First-principles data

formula; space group; case; functional; remark; computed energy band gap [eV]; lab value
HfS₂; R3̄m; -; DFT-LDA; -; 0.56; HfS2 (P-3m1): band gap = 1.96 eV (n-type)
Na2PtIBr5; P1; -; DD-r2SCANH; -; 2.93; -
Hf₂Ti₂Ru; R3̄m; with the lattice vectors of Ti₂Nb₂Ru; LDA (VWN); -; 0.00; -
PtS₆F₂; C2/m; -; r2SCAN+rVV10; doubtful; 1.72; -
Y₂LuAlO₆; R3̄; -1% (101̄0) biaxial strain; DFT (PBEsol); -; 4.05; -
Cd4SbAsBr2; I-4; on the lattice of Cd4SbAsI2; r2SCAN0; -; 2.00; -
MgZn3S2Se2; Amm2; -; HSE06 hybrid DFT; -; 2.84; -
W₄GaGeC₂; P6̄m2; -; DFT (PBEsol); -; 0.00; -
ordered Hg₀.₅Mg₀.₅Se; Cm; at p = 4 GPa; DFT-LDA; -; 0.65; -
AgTlTe; Cmcm; -; B1WC; -; 0.90; -
Ga; R3̄m; at p = 1 GPa; HSE06 hybrid DFT; -; 0.00; Ga (Cmce) at ambient pressure: band gap = 0 eV (a metal, no gap)
In₂CF₂; P3̄m1; -; r2SCAN0; -; 1.51; -
ordered WSe₀.₂₅Te₁.₇₅; Cm; -0.8% axial strain in the [001] direction; r2SCAN meta-GGA; -; 0.95; -
Cs₅H₃F₂; C2/m; +1.2% (001) biaxial strain; PBE0-1/3; -; 5.18; -
LaScGa₂; Cmmm; -; revTPSS; -; 0.00; -
NaCaLaBr₆; P3; -; evGW@r2SCAN; -; 7.11; -